CaLiSb in P63/mmc, #194; HSE06 hybrid DFT; computed direct gap Eg^dir: 1.71 eV